With r2SCAN+rVV10, we obtain for a shorted metal-ferroelectric-metal structure of Pca2_1 Hf0.5Zr0.5O2(001) with Mo(110) as top and bottom electrodes (8-cation-layer film, cation-ordered, strained bcc Mo electrodes matching the film, abrupt single domain, cubic fluorite taken as zero polarization, P pointing from bottom interface to top, one H added between cation planes 3 and 4 from the bottom, 1 per 79 Å², charge-neutral cell, counting starts at the interface P points away from) (remark: not checked against measurements) an out-of-plane polar cation–anion displacement in cation layer 2 of 0.21 Å, an out-of-plane polar cation–anion displacement in cation layer 3 of 0.26 Å, an out-of-plane polar cation–anion displacement in cation layer 4 of 0.31 Å, an out-of-plane polar cation–anion displacement in cation layer 5 of 0.31 Å, an out-of-plane polar cation–anion displacement in cation layer 6 of 0.32 Å and an out-of-plane polar cation–anion displacement in cation layer 7 of 0.31 Å. Calculations on a shorted Hf0.5Zr0.5O2-based FeCAP (Pca21 phase, (111) orientation) with Pt(111) electrodes (6 cation planes thick, ordered alloy, fcc Pt strained to fit the film, abrupt single-domain model, polarization counted from cubic fluorite, with 1/2 O removed and 1/2 N added for each outermost cation at its top interface, polarized away from the top interface, planes counted from the interface that the polarization points away from) with r2SCAN+rVV10 (remark: not checked against measurements) yield an out-of-plane polar cation–anion displacement in cation layer 2 of 0.17 Å, an out-of-plane polar cation–anion displacement in cation layer 3 of 0.18 Å, an out-of-plane polar cation–anion displacement in cation layer 4 of 0.18 Å, an out-of-plane polar cation–anion displacement in cation layer 5 of 0.18 Å and an out-of-plane polar cation–anion displacement in cation layer 6 of 0.24 Å. Calculations on a shorted metal-ferroelectric-metal structure of Pca2_1 Hf0.5Zr0.5O2(001) with W(110) as top and bottom electrodes (8 cation planes thick, ordered alloy, bcc W strained to fit the film, single domain, polarization counted from cubic fluorite, with Ga in place of all the outermost cations and 1/2 O removed for each outermost cation at its top interface, polarized away from the top interface, planes counted from the interface that the polarization points away from) with r2SCAN+rVV10 (remark: not checked against measurements; an interface reacted) yield an out-of-plane polar cation–anion displacement in cation layer 2 of 0.28 Å, an out-of-plane polar cation–anion displacement in cation layer 3 of 0.24 Å, an out-of-plane polar cation–anion displacement in cation layer 4 of 0.25 Å, an out-of-plane polar cation–anion displacement in cation layer 5 of 0.26 Å, an out-of-plane polar cation–anion displacement in cation layer 6 of 0.26 Å and an out-of-plane polar cation–anion displacement in cation layer 7 of 0.26 Å. Calculations on the short-circuited TiN(111)/Pca2_1-ZrO2(001)/TiN(111) heterostructure with each electrode terminated by its Ti plane (8 cation planes thick, rock-salt TiN strained to fit the film, abrupt single-domain model, polarization counted from cubic fluorite, with 1/2 H added for each outermost cation at its top interface, polarized away from the top interface, planes counted from the interface that the polarization points away from) with r2SCAN+rVV10 (remark: not checked against measurements) yield an out-of-plane polar cation–anion displacement in cation layer 2 of 0.25 Å, an out-of-plane polar cation–anion displacement in cation layer 3 of 0.26 Å, an out-of-plane polar cation–anion displacement in cation layer 4 of 0.26 Å, an out-of-plane polar cation–anion displacement in cation layer 5 of 0.26 Å, an out-of-plane polar cation–anion displacement in cation layer 6 of 0.25 Å and an out-of-plane polar cation–anion displacement in cation layer 7 of 0.24 Å. With r2SCAN+rVV10, we obtain for a shorted metal-ferroelectric-metal structure of Pca2_1 HfO2(001) with Mo(110) as top and bottom electrodes (8 cation planes thick, bcc Mo strained to fit the film, abrupt single-domain model, polarization counted from cubic fluorite, with 1/2 O removed and 1/2 N added for each outermost cation at its top interface, polarized toward the top interface, planes counted from the interface that the polarization points away from) (remark: not checked against measurements) an out-of-plane polar cation–anion displacement in cation layer 2 of 0.26 Å, an out-of-plane polar cation–anion displacement in cation layer 3 of 0.27 Å, an out-of-plane polar cation–anion displacement in cation layer 4 of 0.27 Å, an out-of-plane polar cation–anion displacement in cation layer 5 of 0.28 Å, an out-of-plane polar cation–anion displacement in cation layer 6 of 0.28 Å and an out-of-plane polar cation–anion displacement in cation layer 7 of 0.28 Å. Calculations on a shorted metal-ferroelectric-metal structure of Pca2_1 ZrO2(001) with Mo(110) as top and bottom electrodes (8 cation planes thick, bcc Mo strained to fit the film, abrupt single-domain model, polarization counted from cubic fluorite, with 1/2 N added for each outermost cation at its top interface, polarized away from the top interface, planes counted from the interface that the polarization points away from) with r2SCAN+rVV10 (remark: not checked against measurements) yield an out-of-plane polar cation–anion displacement in cation layer 2 of 0.26 Å, an out-of-plane polar cation–anion displacement in cation layer 3 of 0.28 Å, an out-of-plane polar cation–anion displacement in cation layer 4 of 0.28 Å, an out-of-plane polar cation–anion displacement in cation layer 5 of 0.28 Å, an out-of-plane polar cation–anion displacement in cation layer 6 of 0.29 Å and an out-of-plane polar cation–anion displacement in cation layer 7 of 0.28 Å. Calculations on a shorted capacitor of polar (Pca21) ZrO2 (111) between Ru(0001) electrodes (6 cation planes thick, hcp Ru strained to fit the film, abrupt single-domain model, polarization counted from cubic fluorite, with 1/2 O removed for each outermost cation at its top interface, polarized away from the top interface, planes counted from the interface that the polarization points away from) with r2SCAN+rVV10 (remark: not checked against measurements) yield an out-of-plane polar cation–anion displacement in cation layer 2 of 0.19 Å, an out-of-plane polar cation–anion displacement in cation layer 3 of 0.20 Å, an out-of-plane polar cation–anion displacement in cation layer 4 of 0.20 Å, an out-of-plane polar cation–anion displacement in cation layer 5 of 0.19 Å and an out-of-plane polar cation–anion displacement in cation layer 6 of 0.25 Å.